Computed values

harmonic transition-state theory on r2SCAN+rVV10//rev-vdW-DF2 gives the reaction Zn(C2H5)2* → Zn(C2H5)* + C2H5* on Ir(111) precovered with 2.5 Me-amd per nm² (1.61 nm² cell, Me-amd: N,N'-dimethylacetamidinate) (remark: the same calculation in rev-vdW-DF2 missed its lab check on clean surfaces' barriers; the saddle is mainly another motion than the bond's breaking; may be too fast, as any rise to the separated fragments isn't counted) a log10 of the reaction probability per collision from the gas (300 °C, if the layer doesn't block it) of 0.0. HSE06 predicts that a Pt interstitial (Pt$_{\mathrm{i}}$) in S3 Se1 Zn4 (P$\bar{4}$3m, #215) (an ordered alloy) (remark: a lower state may be missing; a charge may not be stable; this method missed its lab check on levels) has a zero phonon line (electron capture at charge +1) of 2.32 eV, a relaxation energy (electron capture at charge +1) of 0.34 eV, a mean phonon energy (electron capture at charge +1) of 34 meV, a lower bound on the Huang Rhys factor (electron capture at charge +1) of 10.1, a classical barrier to nonradiative capture (electron capture at charge +1) of 2.85 eV and an emission peak if radiative (electron capture at charge +1) of 1.98 eV. LAK on r2SCAN geometries predicts that a Ga atom (bonded to 4 O; 2.80 Å from the defect) at interstitial H (charge -1; as a hydroxyl; nearest metals Zn at 2.3 Å, In at 2.5 Å, Ga at 2.8 Å, In at 3.0 Å and Zn at 3.2 Å) in amorphous In-Ga-Zn oxide (In:Ga:Zn = 5:1:6) (remark: such values missed their lab check; a learned potential made the glass; it may ionize in a larger cell; metals trap two of the electrons, and in HSE06 such forms are almost never as stable as charge +1; includes a lasting rearrangement of the glass) has a quadrupole coupling C_Q of ⁷¹Ga of -7.6 MHz. r2SCAN-D4//ωB97X-D3(BJ) predicts that the gas-phase dissociative ionization e⁻ + PtMe3(NH2) → PtMe2(NH2)⁺ + CH3 + 2 e⁻ (remark: not checked against measurements) has a thermochemical threshold energy at 0 K of 9.06 eV. HISS gives OH-containing Si_3≡Si dangling-bond site near the HfSiO$_4$/Si(001) interface (0.7 Å into the Si from interface 1, the upper (001) face of Si against HfSiO4) (remark: one site in one model; the site was built around H, so may be tight; a lower structure may be missing; its depth differs with its charge; not checked against measurements) a binding energy (positive if bound) relative to a free OH radical (charge 0 before and after) of 4.58 eV, a binding energy (positive if bound) relative to a free OH radical (Fermi level at the VBM of Si) of 4.34 eV, a binding energy (positive if bound) relative to a free OH radical (Fermi level at mid-gap of Si) of 4.58 eV and a binding energy (positive if bound) relative to a free OH radical (Fermi level at the CBM of Si) of 4.47 eV. r2SCAN predicts that an O atom (bonded to 4 In; 3.61 Å from the defect) at interstitial H (charge -1; as a hydroxyl; nearest metals In at 2.5 Å, In at 2.7 Å, In at 2.8 Å, In at 3.2 Å and In at 3.3 Å) in amorphous In-Ga-Zn oxide (In:Ga:Zn = 4:1:1) (remark: such values missed their lab check; a learned potential made the glass; metals trap two of the electrons, and in HSE06 such forms are almost never as stable as charge +1; includes a lasting rearrangement of the glass; the sign means little, as η is near 1) has a quadrupole coupling C_Q of ¹⁷O of -2.39 MHz and a field-gradient asymmetry η of 0.90. r2SCAN+rVV10 gives the reaction La-O + HCl → La-Cl + H-O of one molecule with one La-O bond in amorphous-phase La$_2$Si$_2$O$_7$ (at one 2.16 Å bond picked for a low product, with the attacked La bonded to 6 O, and the leaving O to 3 La at angles of 127° and 138° to the bond) (remark: this method missed its lab check on reaction energies; a learned potential made the glass; other bonds change too; the search is unsure in glasses with a metal; the molecule falls apart with no barrier; the attacked bond doesn't fully break) a free energy of reaction (each gas at 1 bar, 25 °C) of -1.37 eV, a free energy of reaction (each gas at 1 bar, 400 °C) of -0.82 eV and a free energy of reaction (each gas at 1 bar, 900 °C) of -0.11 eV. PBE0-D3(BJ)/SMD//B3LYP-D4 predicts that the Si(NHSiH$_3$)(NH$_2$)$_2$-NH$_2$ + H$_3$PO$_4$ reaction in water (Si–N bond breaking, silicon nitride cluster model) (3 further explicit waters, etchant at 1 mol/L, associative path) (remark: this method missed its lab check) has a Gibbs energy of the fourth intermediate relative to the separated reactants (adduct, 25 °C) of -62.3 kJ/mol and a Gibbs energy of the fifth intermediate relative to the separated reactants (adduct, 25 °C) of -106.1 kJ/mol. transition-state theory on rev-vdW-DF2//r2SCAN+rVV10 predicts that the reaction Si-N-H* + AlMe3 → Si-N-AlMe2* + CH4 (next cycle's ligand exchange; following N-H* + SiCl4 → N-SiCl3* + HCl and then N-SiCl3* + NH3 → N-SiCl2(NH2)* + HCl and then N-SiCl2(NH2)* + NH3 → N-SiCl(NH2)2* + HCl and then N-SiCl(NH2)2* + NH3 → N-Si(NH2)3* + HCl; the grafted Si is bonded to one NH of the surface) on β-Si3N4(0001) with 6.0 NH2 and 6.0 NH per nm² (1.50 nm² cell) (remark: r2SCAN+rVV10 missed its lab check on barriers) has a log10 of the rate of crossing the barrier in s⁻¹ (from the gas at 1 Torr, per free site, 300 °C) of 1.7, a log10 of the rate of crossing the barrier in s⁻¹ (from the gas at 1 Torr, per free site, 400 °C) of 1.4, a log10 of the rate constant of crossing the barrier in s⁻¹ (from the adsorbed state, 100 °C) of -2.8, a log10 of the rate constant of crossing the barrier in s⁻¹ (from the adsorbed state, 200 °C) of 0.3, a log10 of the rate constant of crossing the barrier in s⁻¹ (from the adsorbed state, 300 °C) of 2.3 and a log10 of the rate constant of crossing the barrier in s⁻¹ (from the adsorbed state, 400 °C) of 3.7. HSE06 predicts that P on Si's site with added H near the interface of nitrided SiO2 on the polar faces of 4H-SiC (5.8 Å into the 4H-SiC from interface 1, the Si face, (0001), of 4H-SiC against nitrided SiO2) (remark: one site in one model; a metastable level; the passivant doesn't stay bonded at the defect; this method missed its lab check) has a transition level above valence band of 4H-SiC (+2/+1) of 1.62 eV. harmonic transition-state theory on rev-vdW-DF2 gives the surface reaction Al(CH$_3$)$_3$I(ads) + MoO$_2$I(ads) → Al(CH$_3$)$_2$I(ads) + MoO$_2$(CH$_3$)I(ads) on Mo(111) (remark: this method missed its lab check on barriers; a pose with a barely broken bond is lower; the path may rise further; only an estimate, as no saddle converged) a log10 of the forward rate constant in s⁻¹ (200 °C, per site at unit coverages) of 0.9, a log10 of the forward rate constant in s⁻¹ (300 °C, per site at unit coverages) of 2.9 and a log10 of the forward rate constant in s⁻¹ (400 °C, per site at unit coverages) of 4.4. r2SCAN ΔSCF on r2SCAN+rVV10 geometries predicts that a C atom (bonded to N and 5 Ta of the surface) of reacted CF2 (split into C (on N and Ta) and 2 × F (on Ta)) on distorted cubic TaN(100) without adsorbates (coverage 0.65 per nm²) (remark: its lab check passed, but had no case like this; the thin slab distorts; the surface is metastable, as it has a lower form; the slab is probably too thin, so it may be 0.4 eV off; other products may be lower) has a core-level C 1s binding energy (from the Fermi level, calibrated to one measured line) of 284.16 eV. HSE06 on r2SCAN geometries predicts that an O atom (bonded to 1 In and 2 Ga at 1.82 to 2.14 Å) in a-In-Ga-O (cation ratio In:Ga = 3:1) (defect-free, quenched sample 8) (remark: such values missed their lab check; a learned potential made the glass) has a quadrupole coupling C_Q of ¹⁷O of 6.00 MHz. PBEsol ΔSCF on r2SCAN geometries predicts that the Mg-Ge pair (Mg$_{\mathrm{Al}}$–Ge$_{\mathrm{Al}}$) in alpha-Al$_2$O$_3$ (R$\bar{3}$c, #167) (charge 0, atom: Mg with 6 O at 1.93 to 2.13 Å, part of the defect) (remark: such values missed their lab check, which had only other elements; the frozen core may make Mg's shifts 10 to 20% too large) has a core-level Mg 2p binding-energy shift (relative to Mg on Al's site at charge -1) of 0.57 eV. G0W0@ωB97X-D3(BJ)//ωB97X-D3(BJ) gives gaseous AsH2(NMe2) (name: (dimethylamino)arsine) a binding energy of occupied level 1 (counted from the highest, with levels of like energy grouped) of 8.8 eV, a binding energy of occupied level 2 (counted from the highest, with levels of like energy grouped) of 9.9 eV, a binding energy of occupied level 3 (counted from the highest, with levels of like energy grouped) of 12.4 eV, a binding energy of occupied level 4 (counted from the highest, with levels of like energy grouped) of 12.9 eV, a binding energy of occupied level 5 (counted from the highest, with levels of like energy grouped) of 13.2 eV and a binding energy of occupied level 6 (counted from the highest, with levels of like energy grouped) of 14.1 eV. RPBE on rescaled r2SCAN geometries gives an unsupported 1.88-nm-thick nanosheet with (101) faces, made of Al3 Hf1 (I4/mmm, #139) (D022 structure, 21 atomic layers, both faces Al-terminated and cut 0.90 Å above the next Al layer, 300 K, current along [010]) (remark: not checked against measurements; partly reconstructed from the ideal cut) a ballistic conductance per width (Fermi level shifted by -0.2 eV) of 11.0 G₀/nm, a ballistic conductance per width (Fermi level shifted by -0.1 eV) of 10.5 G₀/nm, a ballistic conductance per width (Fermi level shifted by +0.1 eV) of 9.01 G₀/nm and a ballistic conductance per width (Fermi level shifted by +0.2 eV) of 8.58 G₀/nm. r2SCAN+rVV10 predicts that wurtzite GaN with Zn on 25% of the cation sites and Ge on 25% of the cation sites (stress-free, one quasi-random Ga24Zn12Ge12N48 cell, lowest unconstrained path found for polarization reversal in 48 formula units) has a volume per cation site (at the transition state) of 23.17 Å³, a c/a ratio (at the transition state) of 1.637 and a calculated band gap (at the transition state) of 1.0 eV. HSE06 on r2SCAN geometries predicts that an In atom (neighbours O at 2.12, 2.20, 2.22, 2.26 and 2.44 Å; H at 1.81 Å; nearest metal Zn at 3.19 Å; 1.8 Å from the defect) at interstitial H (charge -1; as H on metal; nearest metals In at 1.8 Å, Zn at 2.2 Å, Zn at 2.5 Å, In at 2.7 Å and In at 3.0 Å) in a-In-Zn-O (cation ratio In:Zn = 2:1) (remark: such values missed their lab check, which had only other elements; a learned potential made the glass; usually not the lowest form at this charge; includes a lasting rearrangement of the glass) has a quadrupole coupling C_Q of ¹¹⁵In of -318 MHz and a field-gradient asymmetry η of 0.61. ωB97M-V/SMD//B3LYP-D4 gives the aqueous cleavage of the Si-C bond of SiF3-CH=CH2 (a cluster model of a low-k film, as made or after a plasma) by water (3 further explicit waters, in pure water, associative path) (remark: this method missed its lab check; the change with temperature is unreliable) a Gibbs energy barrier at 80 °C (largest rise from the reactants or any minimum reached first) of 127.2 kJ/mol, a log10 of the Eyring rate per bond in s⁻¹ (80 °C, in pure water) of -6.0, a Gibbs energy barrier at 160 °C (largest rise from the reactants or any minimum reached first) of 140.9 kJ/mol and a log10 of the Eyring rate per bond in s⁻¹ (160 °C, in pure water) of -4.0. PBEsol with a finer k-mesh on r2SCAN+rVV10 geometries predicts that a shorted capacitor of tetragonal (P4mm) KNbO3 (001) between Fe(001) electrodes (17 cation planes thick, ending in NbO2, bcc Fe strained to fit the film, abrupt single-domain model) (remark: the same calculation in r2SCAN+rVV10 missed its lab check; sensitive to the k-mesh; carriers spilled into the film in r2SCAN+rVV10, so barriers and fields reflect a pinned band edge, not the interface; includes any change in the interface's bonding) has a change in the electron barrier on polarization switching (pointing away from the electrode minus toward it) of 0.51 eV. r2SCAN gives Zn replacing Si at the (131) twin boundary in C54-phase TiSi$_2$ (substituting for Si 0.5 Å from the boundary plane, one solute atom per 0.73 nm², with a the shortest axis and c the longest) (remark: not checked against measurements) a segregation energy from a substitutional site in bulk TiSi2 (negative if bound) of -0.54 eV. HSE06 predicts that substitutional Mn on the Zn site (Mn$_{\mathrm{Zn}}$) in Mg1 O2 Zn1 (Pmc2$_1$, #26) (an ordered alloy) (remark: less sure for a partly filled d or f shell; the host's gap may be too narrow; this method missed its lab check) has a transition level above valence band (+2/+1) of 0.43 eV, a transition level below conduction band (+2/+1) of 3.43 eV, a transition level above valence band (+1/0) of 1.61 eV and a transition level below conduction band (+1/0) of 2.25 eV. ωB97M-V//r2SCAN+rVV10 gives the reaction Al* + 3 F* + 2 PEt3(g) → Al vacancy + AlF3(PEt3)2(g) at a top Al atom (originally bonded to 6 F) on (01$\bar{1}$2) surface of α-AlF$_3$ at its hexacoordinate site (1.92 nm² cell) (remark: not checked against measurements) an overall reaction energy per atom removed of 3.25 eV. DD-PBE0 on HSE06 geometries predicts that the Zr-Y pair (Zr$_{\mathrm{La}}$–Y$_{\mathrm{La}}$) in hexagonal La$_2$O$_3$ (P$\bar{3}$m1, #164) (charge 0, spin 1/2, about Cs symmetry, nucleus: Zr with 5 O at 2.06 to 2.13 Å, part of the defect and with the most spin) (remark: this charge is never the stable one; the isotropic part is numerically unsure by about 3 MHz; the isotropic part lacks core polarization) has an isotropic ⁹¹Zr hyperfine coupling a of 0.83 MHz. LAK on r2SCAN geometries gives Te-doped AlP (F-43m, 3.8×10²⁰ cm⁻³, 1.56% of P sites substituted) (periodic array of neutral dopants, at the undoped r2SCAN lattice, no spin-orbit coupling) (remark: the same calculation in HSE06 missed its lab check) an optical effective mass (undoped host with as many electrons in rigid bands) of 0.419 m_e and a unscreened plasma energy (undoped host with as many electrons in rigid bands) of 1.12 eV. r2SCAN+rVV10 gives an unsupported ultrathin film of rutile-phase GeO$_2$ (P42/mnm) consisting of 10 cation planes parallel to (001) (2×2 cell, with 4 HF taken up on each face per 78 Å² cell) (remark: not checked against measurements) a mean bond length of F bound to 1 cation (at the surface) of 1.72 Å, a mean Bader charge of F bound to 1 cation (at the surface) of -0.69 e, a mean bond length of F bound to 2 cations (at the surface) of 1.98 Å, a mean Bader charge of F bound to 2 cations (at the surface) of -0.76 e, a mean bond length of O bound to 2 cations (at the surface) of 1.78 Å and a mean Bader charge of O bound to 2 cations (at the surface) of -1.26 e. TASK on r2SCAN geometries gives heavily P-doped ZnO (P6₃mc) at a doping level of 5.9×10²⁰ cm⁻³ (1.39% of Zn replaced) (periodic array of neutral dopants, at the undoped r2SCAN lattice, site symmetry 3m, no spin-orbit coupling) (remark: not checked against measurements) a Fermi level above the conduction band edge (undoped host with as many electrons in jellium) of 1.419 eV. HSE06 on r2SCAN geometries predicts that an In atom (bonded to 6 O; 3.99 Å from the defect) at interstitial H (charge -1; as H on metal; nearest metals In at 1.9 Å, In at 2.2 Å, Ga at 2.9 Å, Zn at 2.9 Å and In at 3.1 Å) in amorphous In-Ga-Zn oxide (In:Ga:Zn = 10:1:1) (remark: such values missed their lab check, which had only other elements; a learned potential made the glass; usually not the lowest form at this charge) has a quadrupole coupling C_Q of ¹¹⁵In of -165 MHz. optB88-vdW//rev-vdW-DF2 gives the reaction Ti(N(CH3)2)4(g) + 7 AlH3(N(CH3)3)(g) → Al3Ti(s) + 4 AlH2(N(CH3)2)(g) + 7 N(CH3)3(g) + 13/2 H2(g) (remark: this method missed its lab check, putting depositions too far uphill) an electronic reaction energy of 3.12 eV, a reaction free energy with each gas at 1 bar (200 °C) of -3.10 eV, a reaction free energy with each gas at 1 bar (300 °C) of -4.28 eV and a reaction free energy with each gas at 1 bar (400 °C) of -5.47 eV. r2SCAN predicts that an O atom (bonded to 4 Zn; 3.02 Å from the defect) at two interstitial H from a split H2 (charge 0; as one H on metal and a hydroxyl; the metals nearest to either H are Zn at 1.7 Å, Zn at 1.7 Å, Zn at 2.3 Å, Zn at 2.4 Å and Zn at 2.6 Å) in a-In-Zn-O (cation ratio In:Zn = 1:5) (remark: not checked against measurements; a learned potential made the glass; with the core hole its sign may differ) has an initial-state O 1s binding-energy shift (relative to its element's mean in the defect-free film) of 0.23 eV and an initial-state O 1s binding-energy shift (relative to the same atom without the defect) of 0.01 eV. r2SCAN+rVV10 on r2SCAN geometries predicts that the recoil ejection of O from the surface of fluorinated cubic bixbyite Y$_2$O$_3$(111) with 3.1 bridging F/nm² (kick along the outward normal to the O atom, which has 4 O-Y bonds to the surface and lies 1.78 Å below the highest atom, 1.94 nm² cell at 0 K) (remark: not checked against measurements) has a frozen-atom removal energy (to take neutral O far away with every atom frozen) of 9.93 eV. optB88-vdW//rev-vdW-DF2 gives OH adsorbed on Si-terminated tetragonal WSi2(112) precovered with 14.5 O per nm² (1.24 nm² cell) (remark: the same calculation in rev-vdW-DF2 missed its lab check on clean surfaces; the surface itself rearranges; the layer rearranges into a higher form than its reference, and a lower one may exist; the layer has a lower arrangement that the search missed; may include a further rebuilding of the surface) a formation energy (against H2O(g) and H2(g)) of -1.96 eV and a change in adsorption energy from the clean surface (positive if weaker) of -0.51 eV.